Calculated properties

| formula | symmetry | case | theory | remark | result |
|---|---|---|---|---|---|
| Al3GaTiO8 | No. 8 | - | DFT-LDA | doubtful | mean electron effective mass 1.95 electron masses |
| Be2Zn3SSe4 | No. 160 | - | DFT (r2SCAN) | - | theoretical band gap 2.52 eV |
| In2Al3P4Sb | No. 160 | biaxial ε∥ = +1%, (11-20) plane | DFT (r2SCAN) | - | theoretical smallest direct gap 0.819 eV |
| PdPt5Cu2 | No. 139 | - | PET-OMat-S (machine-learned potential) | without LO-TO splitting | highest zone-center phonon frequency 228 cm⁻¹ |